First-principles data

compound  symmetry  system  theory  result  lab value
orthorhombic ordered NbSn1.5Ge0.5  Fdd2  uniaxially strained by +2.4% along [001], zero transverse strain  r²SCAN  mean nearest-neighbour distance 2.823 angstrom; shortest Ge–X distance (X in the first shell) 2.744 angstrom; maximum distance from Ge to its first-shell neighbors 2.898 angstrom  -
tetragonal TiVO4  I-4m2  (001)-plane biaxial strain: +1.5%, cell clamped out of plane  r²SCAN  magnetic moment per atom 0.17 μ_B/atom  -
monoclinic Fe13Co2  C2/m  -  PET-OMat-S (machine-learned potential)  shear modulus (VRH average) 85.08 GPa; E_Hill 214.0 GPa; ν_VRH 0.258; longitudinal sound speed in the polycrystalline material 5.665 km/s; transverse sound velocity v_t of the polycrystalline aggregate 3.236 km/s; Debye characteristic temperature from elastic data 474.3 K  -
tetragonal U2CoC2  I4/mmm  -  HSE06  bulk modulus B_0 205 GPa  -
trigonal KYNiCl6  P312  -  PBEsol+DMFT  largest persistent d-electron local moment in the paramagnet 1.865 μ_B; highest instantaneous on-site magnetic moment of the d electrons 1.901 μ_B  -
cubic Fe3Ge  Pm-3m  uniaxial strain ε = -2% along [001]  SCAN+rVV10  magnetic moment per atom 1.92 μ_B/atom  unstrained Fe3Ge (cubic L1_2 (ε1), Pm-3m): saturation moment per atom 1.65 μB (0 K)
monoclinic C4H10Se  P2_1  at a pressure of 1 GPa  optB88-vdW  calculated min. direct gap 3.414 eV  -
Cu2B2S3Se  Pc  +1.5% uniaxial strain along [100]  PET-MAD-S 1.6 (machine-learned potential)  strain-induced change in total energy 1.518 meV/atom; σ_uniaxial (tensile > 0) 2.275 GPa  -